Computed values

PBE+D3(BJ) gives Mo3NbS8 in P-6m2 a volume of 18 Å3/atom. DFT-LDA predicts that Sr2OCl2 in Cmmm (on the lattice of Ba2OCl2) has an effective mass of electrons of 0.41 m0. GFN1-xTB (tight binding) gives SiGe in Pm (+1.6% uniaxial strain along [010], other dimensions held) (remark: doubtful: the gap is so narrow that the bands may be crossed or inverted) a calculated band-gap energy of 0.1 eV. Experiment gives Si0.5Ge0.5 (alloy, amorphous) an optical gap of 1.43 eV (film, hydrogenated a-Si,Ge:H, about 50 at.% Ge, magnetron sputtered, Tauc plot). r²SCAN+D3(BJ) predicts that SnSb7 in R3m has a lowest Γ-point phonon frequency excluding acoustic modes (imaginary reported as negative) of 45.28 cm-1.